Calculated properties

Task: estimate the DFT-r2SCAN result for Nd$_{4}$Ti$_{7}$O$_{20}$ (P2/c, #13) (remark: 4f moments left out).
Answer: total magnetic moment per atom 0.00 Bohr magnetons per atom

Task: estimate the DFT-r2SCAN result for strontium azide (Fddd, #70).
Answer: ΔE$_{f}$ -0.23 eV atom⁻¹
Measurements on Sr(N3)2 (Fddd) find a formation enthalpy of 0.013 eV/atom (298 K).